Co2NiSi3P6 [C2], +2.4% biaxial strain in the (010) plane, other dimensions held by DFT (PBEsol) → electronic DOS in a window of about ±0.4 eV centered on the Fermi energy 0.505 states/eV per atom, E_strained − E_unstrained 15.52 meV per atom, direction-averaged in-plane stress σ_ip (positive for tension) 6.037 GPa
half-Heusler TiIrSb, at 2 GPa by PBEsol+DMFT → largest screened d-shell local moment in the paramagnetic phase 0.056 μB, largest unscreened (instantaneous) d-shell local moment 1.567 μB
BaPbF4 [P4/mmm] by r²SCAN+rVV10 → electron band mass 0.52 m₀
TiTaW6 [Amm2] by EAM (force field) (remark: without LO-TO splitting) → maximum zone-center phonon frequency (no LO-TO splitting) 287 cm⁻¹
Ba4SbICl4 [Cm], +1.5% uniaxial strain along [010] by HSE06 hybrid DFT → theoretical E_g 2.4 eV
calcium titanate (CaTiO3) [R-3] by PBE0 → theoretical E_g^dir 6.264 eV [observed: CaTiO3 (orthorhombic perovskite, Pnma): smallest direct gap = 3.5 eV (Gamma-Gamma, approximate)]
NaPtAgGe2 [I-4m2] by HSE06 hybrid DFT → theoretical E_g 0.0 eV
MgGaTlSe2Te2 [C2] by LMBJ (remark: doubtful) → electron band mass 0.31 m₀